First-principles data

| crystal | symmetry | case | theory | result | expt. |
|---|---|---|---|---|---|
| magnesium diiodide | - | nanosheet | AM05 | lowest optical phonon at the zone centre (negative if imaginary) 62.31 cm⁻¹ | - |
| rock-salt TaC | Fm-3m | -2.4% biaxial strain in the (001) plane | PET-OMAD-S (machine-learned potential) | lowest optical phonon at the zone centre (negative if imaginary) 517.4 cm⁻¹ | - |
| lanthanum scandium oxide | P3m1, No. 156 | keeping the LaYO3 lattice | PBEsol | lowest optical phonon at the zone centre (negative if imaginary) 115.8 cm⁻¹ | - |
| wurtzite InN | P63mc | - | PBEsol | lowest optical phonon at the zone centre (negative if imaginary) 83.71 cm⁻¹ | - |
| hexagonal lanthanum(III) oxide | - | P = 6 GPa | PBEsol | lowest optical phonon at the zone centre (negative if imaginary) 112.4 cm⁻¹; mean electronic relative permittivity 4.956 | La2O3 (P-3m1) at ambient pressure: electronic permittivity 4 (from refractive index squared) |
| NaBiPI | R3m | - | PET-OMat-S (machine-learned potential) | lowest optical phonon at the zone centre (negative if imaginary) 49.99 cm⁻¹ | - |
| ZrTe | P-6m2 | - | MACE-MPA-0 (machine-learned potential) | lowest optical phonon at the zone centre (negative if imaginary) 174.5 cm⁻¹ | - |
| SnZnO2 | P4mm | - | vdW-DF-cx | lowest optical phonon at the zone centre (negative if imaginary) 147.0 cm⁻¹ | - |